DFT results

* K2CdO2 (Pbcn), (010) face, 12.3 Å film: HISS ionization potential 4.6 eV
* YNi2Al2 (I4/mmm), (100) face, 8.1 Å film: DFT-PBEsol surface energy 1.6 J/m^2
* bismuth triselenide (Bi2Se3) (P21/m), (100) face, 7.2 Å film: HSEsol electron affinity χ 4.5 eV
* Sr5SSe4 (I4/mmm): DFT-r2SCAN formation energy -2.4 eV per atom
* cubic monocalcium silicate perovskite, cobalt-on-calcium substitution (Co_Ca), 1 in 7: vdW-DF-cx (remark: doubtful: it includes the strain energy of another functional's geometry) substitution energy 7.9 eV
* V2In (I4/mmm), (110) surface, 11.2 Å film: optB88-vdW average DOS within approximately ±0.2 eV of the Fermi level 1.073 states/eV per atom
* Rb2FeI4 (P21): HLE17 largest local spin magnetic moment μ_spin 3.432 μ_B
* La2Ni2Au (Cmmm), (110) surface, 11.3 Å film: r²SCAN+rVV10 average DOS within approximately ±0.2 eV of the Fermi level 0.802 states/eV per atom
* Hf3TiMo4N4 (I4mm): DFT-HSE06 formation energy -1.2 eV per atom
* NaLi2Rh3S6 (R-3): DFT-PBEsol average volume per atom 16 A^3/atom
* yttrium sesquitelluride (Y2Te3) (Fddd), (001) face, 12.9 Å film: AM05 ionization potential 4.8 eV
* ZrCrB (P4/nmm), neutral boron self-interstitial (B_i), 24-atom cell, from the pure elements: PET-OMat-S (machine-learned potential) E_form 0.9 eV
* La6IrP2Se3 (P-1), tellurium-on-selenium substitution (Te_Se) (site 2 of 2), 1 in 9: DFT-r2SCAN substitution energy 1.0 eV
* Cd3S2Te (Imm2), (010) face, 12.8 Å film: DFT-PBEsol electron affinity χ 4.4 eV
* CsRb7As2I2 (Pm): MS-PBEl (remark: doubtful: it includes the strain energy of another functional's geometry) formation energy -0.7 eV per atom
* Ni2AgCuAl6 (P3m1), (11-20) face, 8.2 Å film: DFT-HSE06 average DOS within approximately ±0.2 eV of the Fermi level 0.235 states/eV per atom
* UPAs (P4/nmm), (100) face, 3.8 Å film: DFT-PBEsol surface energy 1.4 J/m^2
* YHfN2 (R-3m), (11-20) face, 6.5 Å film: optB88-vdW (remark: doubtful: it includes the strain energy of another functional's geometry) surface energy 2.7 J/m^2
* PbSn2HgTe4 (P2/m), In substituting for Sn (site 2 of 2), 25% In: DFT-r2SCAN average DOS within approximately ±0.4 eV of the Fermi level 0.364 states/eV per atom
* SrAl4O7 (C2/c), Ag substituting for Sr, 1 in 4: PBE0 calculated widest band gap in the vicinity of the Fermi level 3.608 eV, calculated energy gap between occupied and unoccupied states 2.449 eV, M_tot per cell 1 μ_B, largest local spin magnetic moment μ_spin 0.531 μ_B; vs measured: SrAl4O7 (C2/c): optical gap = 5.11 eV (powder, doped with 15% Dy3+, combustion synthesis, UV absorption)
* FeAl2 (Fddd), Rh substituting for Fe, 1 in 16: DFT-r2SCAN (remark: doubtful) substitution energy -3.8 eV
* Mo7RuN8 (P3m1): DFT-PBEsol average DOS within approximately ±0.4 eV of the Fermi level 0.392 states/eV per atom
* Ta4Nb2C5 (C2/m), (110) face, 9.0 Å film: DFT-r2SCAN average DOS within approximately ±0.2 eV of the Fermi level 0.465 states/eV per atom
* AuIn2 (Fm-3m), Hg substituting for In, 1 in 16: DFT (LDA) (remark: doubtful: it includes the strain energy of another functional's geometry) substitution energy 0.4 eV